Computed values

| Formula | Symmetry | Functional | Calculated density [g/cm^3] | Cohesive energy per atom [eV atom⁻¹] |
|---|---|---|---|---|
| TlCu4Br5 | P3m1 | r²SCAN+rVV10 | 5.83 | 3.04 |